First-principles data

- a-InGaZnO4 with interstitial O, charge 0, as a peroxide ion, with O bonded to Ga at 1.91 Å, Ga at 2.08 Å, and O bonded to Zn at 2.00 Å, In at 2.17 Å: r²SCAN (remark: a learned potential made the glass) d_O–O 1.476 Å, highest defect-mode frequency in the harmonic, fixed-host approximation 900 1/cm, avg. Bader charge per atom of that O -0.71 e